First-principles data

Calculations on the etch step (*Si)2(*SiI)SiI + I(g) → Si-I-Si, with the radical bridging the two atoms whose bond has parted (I• breaking the Si-Si back bond) on mono-I-terminated Si(100)-(2×1) (one I bonded to each dimer atom) (surface area of 1.18 nm² per cell) with r2SCAN+rVV10 (remark: not checked against measurements; includes the strain of a crowded layer; other bonds change too; without the halogen atom's spin-orbit coupling) yield a reaction energy (from the separated reactants to the product) of 0.98 eV. Calculations on H_i in a-In-Sn-O (In:Sn = 9:1) with HSE06 (relaxed in HSE06) (remark: a learned potential made the glass; not checked against measurements; leaves out levels buried in the valence band; some of its traps are shallow in r2SCAN, and may ionise in a larger cell) yield a standard deviation over sites of the filled Kohn-Sham defect level (charge -1, as a hydroxyl beside two trapped electrons) of 0.35 eV. With DFT (LDA), we obtain for scandium- and antimony-doped TiO₂ anatase (1 Sc and 1 Sb in place of titanium in 16 formula units) (stress-free Pm cell, most stable ordering found, in the frame of the ideal anatase cell with a ≤ b) (remark: the same calculation in PBEsol on the r2SCAN+rVV10 structure missed its lab check) an optical permittivity along a of 6.44, an optical permittivity along b of 6.37 and an optical permittivity along c of 5.94. Calculations on a Zn atom (bonded to 5 O; 3.92 Å from the defect) at an O vacancy holding two H (charge 0; as two H on metals; the missing O was bonded to 2 In and 2 Zn; nearest metals Zn at 1.9 Å, In at 2.2 Å, In at 2.5 Å, Zn at 2.7 Å and Zn at 3.6 Å) in amorphous oxide of In and Zn in the atomic ratio 1:5 with LAK on r2SCAN geometries (remark: such values missed their lab check; a learned potential made the glass) yield a quadrupole coupling C_Q of ⁶⁷Zn of 7.5 MHz. Calculations on As on Ga's site in zinc-blende GaP (space group F-43m) (net spin 0 μB at charge 0 and 1 μB at charge -1) with HISS (remark: such values missed their lab check) yield a relaxation energy (charge 0, from the geometry of charge -1) of 0.72 eV, a Huang Rhys factor (charge 0, from the geometry of charge -1) of 37, an effective phonon energy (charge 0, along the 0/-1 configuration coordinate) of 19 meV, an effective phonon energy (charge -1, along the 0/-1 configuration coordinate) of 11 meV and an emission width at 0 K (hole capture at charge -1) of 0.21 eV. With LDA + Kubo-Greenwood on PBEsol geometries, we obtain for randomly distributed substitutional In on Ta sites in Ta (elemental tantalum) (space group Im3̄m) (defect-to-lattice-site ratio 3.0:100, frozen ions, orientationally averaged) a residual resistivity of 19.1 μΩ cm and a residual resistivity per defect concentration of 6.4 μΩ cm per % of sites. Calculations on a Sn adatom on W(100) with r2SCAN+rVV10 (remark: the slab's magnetism may be an artefact) yield a distance to the nearest W atom (at the easiest hop's saddle) of 2.74 Å, a height above the clean surface's outermost atom (at the easiest hop's saddle) of 2.10 Å, a Bader charge (at the easiest hop's saddle) of -0.14 e and a magnitude of its Hirshfeld spin moment (at the easiest hop's saddle) of 0.02 μB. Calculations on Y on Al's site next to Zn on Al's site in alpha-Al2O3 (space group R-3c) (charge +2, spin 3/2, about C1 symmetry, nucleus: O with 4 Al at 1.88 to 2.04 Å, 2.45 Å from the atom with the most spin) with r2SCAN on HSE06 geometries (remark: the ground state is unsure; in a test radical the isotropic part was over 25% off the all-electron value) yield an isotropic ¹⁷O hyperfine coupling a of -9.02 MHz and an axial ¹⁷O hyperfine coupling b (A∥ = a + 2b) of -9.04 MHz. With rev-vdW-DF2, we obtain for H abstraction from adsorbed SiHOC(CF₃)(CHC(CF₃)(O)), giving SiOC(CF₃)(CHC(CF₃)(O))* + H*, on Rh(100) (remark: not checked against measurements) a reaction energy (each species adsorbed separately) of -0.31 eV. Calculations on the reaction C=C + NH3 → C(NH2)-CH of one molecule with one C=C bond in a-C:H with 36 at.% H (modeled as C₉₆H₅₄) (at one 1.34 Å bond picked as typical, with the attacked C bonded to 1 H and 2 C, and the double bond's other C to 3 C at angles of 117° and 126° to the bond, in the product) with r2SCAN+rVV10 (remark: the glass is a bond-switching model) yield a distance from the attacked C to the double bond's other C of 1.53 Å, a distance from the attacked C to the molecule's N of 1.43 Å, a distance from the molecule's N to the transferred H of 3.26 Å and a distance from the double bond's other C to the transferred H of 1.08 Å. With LAK on r2SCAN geometries, we obtain for InGaZnO₄:I (R3m) at a doping concentration of 7.7×10²⁰ cm⁻³ (1.56% of O replaced) (separate Ga and Zn layers, neutral dopants (periodic supercell), site neighbored by 1 Ga and 3 Zn, pristine r2SCAN lattice, spin-orbit coupling excluded) (remark: the same calculation in HSE06 missed its lab check) a rise of the absorption edge (undoped host with as many electrons in rigid bands) of 0.979 eV, an optical effective mass (undoped host with as many electrons in rigid bands) of 0.394 m_e and a unscreened plasma energy (undoped host with as many electrons in rigid bands) of 1.64 eV. Calculations on the dissociation step *SiI₂CH₂CHCH₂ → *CH₂CHCH₂ + *SiI₂ on the (110) facet of CoSi₂ terminated by both Co and Si with harmonic transition-state theory on r2SCAN+rVV10//rev-vdW-DF2 (remark: the same calculation in rev-vdW-DF2 missed its lab check on barriers; an adsorbate has partly split; no saddle, and the path may rise further) yield a log10 of the backward rate constant in s⁻¹ (300 °C, per site at unit coverages) of 5.9. Calculations on a defect pair of a F substitutional on O and a F substitutional on O (F_O–F_O) in sinoite (disilicon dinitride oxide) (charge -1, spin 1/2, about Cs symmetry, nucleus: Si with 3 N at 1.77 to 1.80 Å and 2 F at 1.89 to 1.91 Å, with the most spin, mean of 2 alike) with PBEsol on HSE06 geometries (remark: this charge is never the stable one) yield a net spin on the atom (in its Voronoi cell) of 0.242 electrons. Calculations on interfacial Ru in the Ir(111)/Si₃N₄(0001) coincidence interface (beta polymorph of Si₃N₄) (site of lowest segregation energy, one solute atom per 1.60 nm², near-coincidence match of 25:3 surface cells, in-plane rotation 30°, misfit accommodated by straining Si₃N₄ 3.2% and 3.2%) with DFT-r2SCAN (remark: an idealized interface, with no sites tried inside the Si3N4) yield a shortest Ru-Ir distance from the solute of 2.64 Å, a Bader charge of the Ru solute of 0.42 e, a Hirshfeld magnetic moment of the Ru solute of 0.00 μB and a Voronoi volume of the Ru solute of 13.9 Å³. With HSE06 ΔSCF on r2SCAN geometries, we obtain for a defect pair of a Zr substitutional on Hf and a Cu interstitial (Zr_Hf–Cuᵢ) in monoclinic hafnium(IV) oxide (space group P2₁/c) (charge -1, atom: O with 1 Cu at 2.02 Å, 2 Hf at 2.08 to 2.15 Å, 1 Zr at 2.17 Å and 1 O at 2.55 Å, 2.0 Å from the defect) (remark: such values missed their lab check) a core-level O 1s binding-energy shift (relative to the same site in the perfect crystal) of -0.43 eV and a core-level O 1s binding-energy shift (relative to the mean over O's sites in the perfect crystal) of -0.69 eV. Calculations on an As DB [one Al, one Ga, one In back-bonded] near the Al2O3/As-terminated In0.5Ga0.5As(001) interface (1.1 Å into the In0.5Ga0.5As from interface 1, the upper As-terminated (001) face of In0.5Ga0.5As against Al2O3, total charge 0, reaction: As-H + H′2 → As-H′ + HH′) with DFT-HSE06 (remark: one path at one site in one model; an end point may not be fully relaxed; not checked against measurements) yield an energy of the initial state relative to the neutral passivated site alone and H2 in the gas of 0.56 eV and an energy of the final state relative to the neutral passivated site alone and H2 in the gas of 0.56 eV. Calculations on interfacial Ta in the Rh(111)/SiO₂(0001) coincidence interface (crystalline SiO₂, α-quartz structure, O-terminated) (one solute atom per 0.81 nm², with SiO₂ strained -1.5% and -1.5% to fit a 13:4 surface-cell match at 13.9° rotation) with RPBE (remark: not checked against measurements; an idealized interface, with no sites tried inside the SiO2; may depend strongly on the coverage) yield a segregation energy from a substitutional site in bulk Rh (negative if bound) (most stable site) of -2.44 eV. Calculations on a defect pair of a N substitutional on O and a Zr substitutional on Si (N_O–Zr_Si) in α-quartz silicon(IV) oxide (charge +2, spin 1/2, about C1 symmetry, nucleus: N with 1 O at 1.32 Å, 1 Si at 1.79 Å and 1 Zr at 2.17 Å, part of the defect and with the most spin) with DFT-HSE06 yield a principal ¹⁴N hyperfine value (smallest in size) of -0.97 MHz, a principal ¹⁴N hyperfine value (middle in size) of -2.68 MHz, a principal ¹⁴N hyperfine value (largest in size) of 93.4 MHz and a core-polarization part of the isotropic ¹⁴N hyperfine coupling of -31.3 MHz. With r2SCAN+rVV10, we obtain for a regular Si-O bond in the near-interface region of SiO₂ on the polar surfaces of Al₀.₂₅Ga₀.₇₅N (1.6 Å into the amorphous SiO2 from interface 1, the metal face, (0001), of Al0.25Ga0.75N against SiO2, total charge 0, reaction: Si-O + HF → Si-F + H-O) (remark: one path at one site in one model; may include a change elsewhere in the stack; not checked against measurements) an energy of the initial state relative to the neutral site alone and HF in the gas of -0.85 eV, an energy of the transition state relative to the neutral site alone and HF in the gas of 0.75 eV and an energy of the final state relative to the neutral site alone and HF in the gas of -1.97 eV. Calculations on a C atom (in C2H5; bonded to 2 H and C, and to Pd of the surface; one of 2 alike) of reacted GaEt3 (split into C2H5Ga (on Pd) and 2 × C2H5 (on Pd)) on pristine Pd(111) (adsorbed at a surface density of 0.95 × 10¹⁴ per cm²) with PBEsol ΔSCF on r2SCAN+rVV10 geometries (remark: not checked against measurements; other products may be lower) yield a core-level C 1s binding-energy shift (relative to C bonded to 2 H, C and Ga in gaseous GaEt3, after adding the adsorbate-free surface's work function) of -0.94 eV. Calculations on an In atom (bonded to 6 O at 2.09 to 2.36 Å) in a-InGaZnO (In:Ga:Zn = 3:1:1) (quenched sample no. 5, free of defects) with DFT-r2SCAN (remark: such values missed their lab check, which had only other elements; a learned potential made the glass) yield a quadrupole coupling C_Q of ¹¹⁵In of -190 MHz and a field-gradient asymmetry η of 0.29. Calculations on an ordered monolayer of the carboxylic acid C11H5F17O2 (R-COOH → RCOO* + H*, R = 1H,1H,2H,2H-perfluorodecyl, H* on a surface anion) on clean β-Ga₂O₃(010) slab (2.91 × 10¹⁴ molecules/cm², 2 per cell) with rev-vdW-DF2 (remark: not checked against measurements; the uncoated surface has a lower, rebuilt form) yield a reaction energy per molecule (from the uncoated surface and the gas, negative if favourable) of -3.19 eV and a reaction energy per area (from the uncoated surface and the gas, negative if favourable) of -9.3 eV/nm². Calculations on a Ga vacancy near the interface of Al2SiO5 on GaN(0001) (6.1 Å into the GaN from interface 1, the Ga face, (0001), of GaN against Al2SiO5, at a site bonded to 4 N, Fermi level at the VBM of GaN, against α-Ga) with DFT-r2SCAN (remark: one site in one model; the defect moves or rebonds away from this site; not converged with the cell's size; an unsure charge correction; not checked against measurements) yield a formation energy (charge +4) of 6.56 eV. Calculations on an ordered monolayer of the thiol C6HF5S (R-SH → RS* + ½ H2, R = pentafluorophenyl) on pristine Cu(100) (2.63 × 10¹⁴ molecules/cm², 1 per cell) with BEEF-vdW on rev-vdW-DF2 geometries (remark: this kind of calculation missed its lab check; without the metal adatoms that real thiolates bind; such changes were mostly too negative) yield a change in work function on coating of 0.44 eV. Calculations on Pt in place of one Ni atom in the top plane of the ferromagnetic Ni(100) surface with RPBE on rescaled rev-vdW-DF2 geometries (remark: the same calculation in rev-vdW-DF2 missed its lab check on pure metals) yield a substitution energy (Pt taken from solid Pt, Ni returned to ferromagnetic solid Ni) of -0.50 eV and a segregation energy (from the like site 5.2 Å deep, negative if this site is favored) of -0.29 eV. Calculations on one Ta atom filling a single Al vacancy 4.2 Å beneath the Al/Ru-terminated (110) facet of RuAl with rev-vdW-DF2 yield a height of Ta above the clean surface's top atoms of -4.20 Å, a displacement of Ta from the lattice site of 0.01 Å, a distance from Ta to the nearest Ru of 2.62 Å, a distance from Ta to the nearest Al of 3.00 Å, a Bader charge of Ta of 1.24 e and a largest displacement of a host atom of 0.08 Å. With r2SCAN molecular dynamics, we obtain for the recoil ejection of Pt from the surface of bare Pt(100) surface (outward impulse perpendicular to the surface on the uppermost Pt atom with 8 Pt–Pt bonds to the slab, recoil energy 7.418 eV, 0 K cell of area 1.23 nm², single simulation) a greatest force pulling the Pt back of 2.76 eV/Å, a rise of the Pt at the greatest force of 1.82 Å, an angle of its flight from the normal (as the Pt comes clear) of 2 degrees, a kinetic energy of its lateral motion (as the Pt comes clear) of 0.00 eV, a kinetic energy of the slab (as the Pt comes clear) of 0.65 eV and a largest displacement in the slab (as the Pt comes clear) of 0.29 Å. Calculations on an O atom (neighbours Zn at 2.01 Å (which has 3 O), In at 2.12 Å (5 O), In at 2.15 Å (6 O), In at 2.30 Å (6 O); 2.71 Å from the defect) at an O vacancy (charge 0; the missing O was bonded to 2 In, 1 Ga and 1 Zn; nearest metals Zn at 1.6 Å, Ga at 1.7 Å, In at 2.4 Å, In at 2.6 Å and In at 3.5 Å) in a-InGaZnO (In:Ga:Zn = 2:3:1) with DFT-r2SCAN (remark: such values missed their lab check; a learned potential made the glass) yield a quadrupole coupling C_Q of ¹⁷O of 2.50 MHz and a field-gradient asymmetry η of 0.75. With r2SCAN on r2SCAN+rVV10 geometries, we obtain for a substrate-free ZrO₂ film with a thickness of 6 cation layers, cut parallel to the (001) plane of the polar Pca21 crystal (polar axis along c, 1×2 supercell (53 Å²) with 2 OH⁻ adsorbed on the positive surface and 2 H⁺ on the negative, 1 Sn substituting for Zr in the positive surface's outermost cation layer) (remark: the same calculation in r2SCAN+rVV10 missed its lab check) a segregation energy from the film's middle (negative if favorable) of -0.482 eV per Sn. With LAK ΔSCF on r2SCAN geometries, we obtain for a Si atom (bonded to 3 O at 1.65 to 1.71 Å and 1 C at 1.84 Å; bonded to the added C; 3.0 Å into the amorphous SiO2 from the electrode's outer plane) at C on O's site (1.4 Å outside the electrode's outer plane) in a stack of Mo(110)–amorphous SiO₂–Mo(110) junction with O added at an areal density of 1.8 nm⁻² (remark: atoms' shifts narrowly missed their lab check; one small model of the interface; the stack has a lower, rebuilt form; the frozen core made Si's shifts 12% too large in test molecules) a core-level Si 2p binding-energy shift (relative to the same atom without the defect) of -0.94 eV. With DFT-r2SCAN, we obtain for an additional beryllium atom in the amorphous W₅₀Si₂₀N₃₀ matrix (relaxed from the largest voids, site-averaged) (remark: a learned potential made the glass) a magnetic moment of Be (at rest) of 0 μB and a distance from Be to its nearest atom (at rest) of 1.80 Å. With r2SCAN+rVV10//rev-vdW-DF2, we obtain for Al(N(CH3)2)Br adsorbed on Al-terminated D023-ZrAl3(110) (remark: the same calculation in rev-vdW-DF2 missed its lab check) a formation energy (against Al(s), HBr(g), CH4(g), NH3(g) and H2(g)) of -1.32 eV.